Simulation summary

Crystal; Symmetry; System; Theory; Result
GeInGaSe4; No. 119; same cell size and shape as GeBiGaSe4; DFT (PBE); "mean nearest-neighbour distance 2.676 Å; mean distance between the indium site and the 6 closest atoms 2.801 Å"
cubic V3Si; -; same cell size and shape as V3Ge; r2SCAN meta-GGA; "mean nearest-neighbour distance 2.438 Å; mean distance between the silicon site and the 12 closest atoms 2.647 Å"
VRu5Co4; P4/mmm; on the lattice of VFe5Co4; DFT (PBEsol); "mean nearest-neighbour distance 2.415 Å; Ru-site bond distance averaged over the first neighbor shell 2.519 Å"
VReS4; -; sheet, on the lattice of MoReS4; r2SCAN meta-GGA; "mean nearest-neighbour distance 2.365 Å; geometric thickness (center to center of the outermost atoms) 2.995 Å; mean distance between the vanadium site and the 6 closest atoms 2.361 Å"
HgZnSe2; R3m; +2% biaxial strain in the (0001) plane, other dimensions held; DFT (PBEsol); "mean nearest-neighbour distance 2.524 Å; minimum distance from Zn to its nearest neighbors 2.450 Å; first-shell Zn bond distance (max.) 2.543 Å"
NbW3Se6Te2; No. 6; ε = +1.6% along [010], all other strain components zero; PBE+D3(BJ); "mean nearest-neighbour distance 2.575 Å; minimum distance from Te to its nearest neighbors 2.727 Å; first-shell Te bond distance (max.) 2.770 Å"
HfTiSi2; No. 26; biaxially strained by +1.5% in the (001) plane, cell otherwise fixed; DFT (PBE); "mean nearest-neighbour distance 2.568 Å; minimum distance from Ti to its nearest neighbors 2.673 Å; first-shell Ti bond distance (max.) 2.829 Å"
AuCuIn2Sn4; P-3m1; -2.4% biaxial strain in the (10-10) plane, other dimensions held; r2SCAN meta-GGA; "mean nearest-neighbour distance 2.760 Å; minimum distance from Au to its nearest neighbors 2.803 Å; first-shell Au bond distance (max.) 2.959 Å"
GaSb; No. 186; same cell size and shape as InSb; DFT (PBEsol); "mean nearest-neighbour distance 2.819 Å; mean distance between the gallium site and the 4 closest atoms 2.824 Å"
WMoS2Te2; No. 187; biaxially strained by +1.6% in the (10-10) plane, cell otherwise fixed; rev-vdW-DF2; "mean nearest-neighbour distance 2.585 Å; minimum distance from Mo to its nearest neighbors 2.457 Å; first-shell Mo bond distance (max.) 2.470 Å"
K2BrI; No. 123; under +2.25% shear between [100] and [001]; DFT (PBE); "mean nearest-neighbour distance 3.575 Å; minimum distance from I to its nearest neighbors 3.681 Å; first-shell I bond distance (max.) 3.707 Å"
Ga2PAs; No. 115; under +1.5% shear between [110] and [001]; DFT (PBE); "mean nearest-neighbour distance 2.422 Å; minimum distance from As to its nearest neighbors 2.460 Å; first-shell As bond distance (max.) 2.474 Å"